Computed values

| Crystal | Space group | Case | Method | Remark | Result |
|---|---|---|---|---|---|
| CoPt7 intermetallic | #225 | - | GGA-PBEsol | - | mean density of states in a window of roughly ±0.4 eV centred on EF 1.336 states/eV per atom; spin polarization around the Fermi energy -31.42 %; largest atomic spin magnetic moment 2.112 μ_B |
| B2 PdCu | - | substitutional Al on the Cu site (Al_Cu), 1 in 16 | r2SCAN+SOC | - | mean density of states in a window of roughly ±0.4 eV centred on EF 0.573 states/eV per atom |
| 1T-HfTe2 | P-3m1 | Mg substituting for Hf, 1 in 9 | r²SCAN | - | mean density of states in a window of roughly ±0.4 eV centred on EF 0.279 states/eV per atom |
| Ta2W3TiC6 (tantalum tungsten titanium carbide) | #99 | substitutional Ge on the C site (Ge_C) (next to 4 Ta and 2 W), 1 in 24 | r²SCAN | - | mean density of states in a window of roughly ±0.4 eV centred on EF 0.362 states/eV per atom |
| Gd4Sb3 | I-43d | Sr substituting for Gd, 1 in 16 | GGA-PBEsol | - | mean density of states in a window of roughly ±0.4 eV centred on EF 3.176 states/eV per atom; spin polarization around the Fermi energy -76.49 %; net spin magnetisation per cell 112.4 μ_B; largest atomic spin magnetic moment 7.275 μ_B |
| MgPd7As2Te2 | #139 | substitutional S on the Te site (S_Te), 1 in 4 | r²SCAN | - | mean density of states in a window of roughly ±0.4 eV centred on EF 0.404 states/eV per atom |
| Y3PdAuAgIn3 | P3 | neutral Y vacancy, 27-atom cell | r2SCAN+D3(BJ) | doubtful | mean density of states in a window of roughly ±0.4 eV centred on EF 0.481 states/eV per atom |
| Y4RuIr intermetallic | #15 | substitutional Ta on the Y site (Ta_Y) (12-fold site), 1 in 16 | SCAN+rVV10 | - | mean density of states in a window of roughly ±0.4 eV centred on EF 0.796 states/eV per atom |